Simulation summary

Formula	Symmetry	Case	Method	Remark	Ionization potential [eV]
(011)-oriented NaTa3O8 surface	Ibam, no. 72	-	r²SCAN	-	7.09
(0001)-oriented MgZn2P2 surface	P-3m1, no. 164	-	r²SCAN	-	4.51
Ba3Ho2O5Cl2	I4/mmm	(001) surface	r²SCAN	4f levels left out	5.78
(10-14)-oriented MgSnN2 surface	R-3m, no. 166	-	r²SCAN+rVV10	-	4.70
(121)-oriented orthorhombic perovskite NdVO3 surface	-	-	r²SCAN	4f levels left out	3.94
(111)-oriented ZnRh2O4 surface	Fd-3m, no. 227	-	r²SCAN	-	4.19
(01-12)-oriented MgCN2 surface	R-3m, no. 166	-	r²SCAN	-	5.67
(102)-oriented RbNbN2 surface	Pbca, no. 61	-	r²SCAN	-	2.58
(110)-oriented chalcopyrite ZnSiAs2 surface	-	-	r²SCAN	-	5.38
(001)-oriented CuInSnS4 surface	P4_122, no. 91	-	r²SCAN	-	5.72
(001)-oriented Bi2OSe2 surface	P4/nmm, no. 129	-	r²SCAN+rVV10	-	5.36
(-111)-oriented Sb7(AsF6)F34 surface	P-1, no. 2	-	r²SCAN+rVV10	-	10.83